1. Sr2CuGaO3S (space group P4/nmm, tetragonal), O-site vacancy, site 4f at 0.75 0.25 0.29: HSE06 (remark: further charges may be stable) transition level above valence band (+2/+1) 1.01 eV, transition level below conduction band (+2/+1) 1.06 eV, transition level above valence band (+1/0) 1.01 eV, transition level below conduction band (+1/0) 1.05 eV
2. half-Heusler HfCoSb (space group F-43m), C on Sb's site: r2SCAN with HSE06 band edges transition level above valence band (+1/0) 0.18 eV, transition level below conduction band (+1/0) 1.30 eV, transition level above valence band (0/-1) 0.40 eV, transition level below conduction band (0/-1) 1.08 eV